Computed values

r²SCAN+rVV10 run on Ra2CdO3 (Cmc2_1, no. 36) finished: total magnetic moment per atom = 0.00 μ_B/atom